Calculated properties

| crystal | space group | case | theory | remark | result |
|---|---|---|---|---|---|
| 4H-SiC | P63mc | Mo on Si's site, on the quasi-cubic site of Si, net spin 1 μB at charge +1 and 2 μB at charge 0 | HISS | - | generalized coordinate change ΔQ, charge states +1/0 0.64 amu^½ Å; largest atomic displacement between the +1 and 0 charge states 0.06 Å |
| wurtzite gallium mononitride | - | Cd-on-Ga substitution, net spin 1 μB at charge 0 and 0 μB at charge -1 | HISS | - | generalized coordinate change ΔQ, charge states 0/-1 1.78 amu^½ Å; largest atomic displacement between the 0 and -1 charge states 0.10 Å |
| monoclinic hafnium(IV) oxide | P2_1/c | C in an interstitial position, net spin 1 μB at charge -3 and 0 μB at charge -4, in a metastable form at charge -4 | DFT-r2SCAN | one charge is never the lowest (negative U); the same atoms are lower as another defect | generalized coordinate change ΔQ, charge states -3/-4 7.57 amu^½ Å; largest atomic displacement between the -3 and -4 charge states 0.44 Å |
| corundum (aluminum(III) oxide) | - | Sb-on-Al substitution, net spin 0 μB at charge 0 and 1 μB at charge -1 | DFT-r2SCAN | - | generalized coordinate change ΔQ, charge states 0/-1 3.98 amu^½ Å; largest atomic displacement between the 0 and -1 charge states 0.33 Å |